First-principles data

| Compound | Functional | Remark | Result |
|---|---|---|---|
| a single Zr adatom at a close-packed step of Ag(100) | DFT-PBEsol | the same calculation in r2SCAN+rVV10 missed its lab check on barriers; the adatom is metastable, as it's lower once it enters or rearranges the surface; functionals disagree on its spin | E<sub>a</sub> for hopping along the step foot 0.449 eV; E<sub>a</sub> for step descent by hopping (initial state at the upper step edge) 1.321 eV; push-out barrier for step descent, from the upper edge 0.196 eV |
| isolated Ta(ads) at step B (triangular microfacet) of Al(111) | DFT-PBEsol | the same calculation in r2SCAN+rVV10 missed its lab check on barriers; the adatom is metastable, as it's lower once it enters or rearranges the surface; it may sink or react before it hops; the adatom is partly embedded, or the surface buckles under it | E<sub>a</sub> for hopping along the step foot 0.307 eV |